Calculations on the initial uptake of bis(cyclopentadienyl)ruthenium after the inhibitor acetic acid (100 Pa; a full layer wherever it stays) on bare TiN(100) versus amorphous Si3N4 with 4.3 NH2 and 4.3 NH per nm² (precursor at 10 Pa) with transition-state theory on rev-vdW-DF2//r2SCAN+rVV10 (no better than guessing on published processes) (remark: this method missed its lab check on sticking probabilities; first steps on ideal surfaces, not a film's selectivity; one patch of a glass that a learned potential made; the limits are for a further step that takes 1 s or no time; the slab has a lower form; this approach missed its lab check on selectivity; uptake on TiN(100) may be too low) yield a lower end of the estimated range of log10 of the TiN(100) versus Si$_{3}$N$_{4}$ uptake-rate ratio at 150 °C of -8.5, a lower end of the estimated range of log10 of the TiN(100) versus Si$_{3}$N$_{4}$ uptake-rate ratio at 250 °C of -9.0, a lower end of the estimated range of log10 of the TiN(100) versus Si$_{3}$N$_{4}$ uptake-rate ratio at 350 °C of -7.4, an upper estimate of the log10 relative uptake rate, TiN (100) versus Si$_{3}$N$_{4}$, at 150 °C of -4.1, an upper estimate of the log10 relative uptake rate, TiN (100) versus Si$_{3}$N$_{4}$, at 250 °C of -3.1 and an upper estimate of the log10 relative uptake rate, TiN (100) versus Si$_{3}$N$_{4}$, at 350 °C of -2.5.